Nd₃MnGaS₇ (P6₃) by r2SCAN meta-GGA (remark: 4f levels left out) => calculated VBM–CBM gap 1.90 eV
Ba₂GeTe₂S₂ (P2₁/m) by r²SCAN+rVV10 => E_form -1.53 eV atom⁻¹
K₂PuCl₆ (P1̄) by HSE06 hybrid DFT => ion-clamped dielectric constant 2.80, n 1.67, refractive index anisotropy (Δn) 0.031, below-bandgap Fresnel reflectance 0.063, electronic polarizability volume 23.5 Å³ per formula unit
BaSrS₂ (P4/nmm) by r²SCAN+rVV10 => high-frequency edge of the phonon DOS 289 1/cm, highest long-wavelength LO phonon frequency ωLO 289 1/cm, mean phonon frequency 145 1/cm, θD (from mean phonon frequency) 279 K, maximum phonon gap width Δω_max 0 1/cm, zero-point energy (ZPE) 27.0 meV per atom